At the AK13 level, a neutral vacancy on the In sublattice in Al1 In1 O2 (R-3m) (28-atom cell) shows a calculated occupied-unoccupied gap of 0.000 eV.